DFT results

Formula & Case & Functional & Remark & net atomic charge from Bader analysis of the Ge atom about to be kicked [e] & Average net atomic charge (Bader) per Ge atom bonded to it before the recoil is applied [e] \\
\hline
Ge(100)-(2×1):Cl with one Cl per dimer Ge atom & recoil ejection of GeCl from the surface, whole-group recoil of GeCl (3 Ge-Ge bonds to the surface, Ge depth 2.03 Å below the highest atom), polar angle 50° from the outward normal, random unblocked azimuth, 1.28 nm² cell, 0 K & r2SCAN & Bader's method divides the host's own bonds unreliably & 0.48 & 0.15 \\